Calculated properties

- hexagonal Ca3 Mg2 Te5 (P63/mmc): r2SCAN+rVV10 static relative permittivity ε_r screening a point charge 14.2
- Hg3Cd2Be5Te10 (I-42d): r2SCAN+rVV10 static relative permittivity ε_r screening a point charge 12.6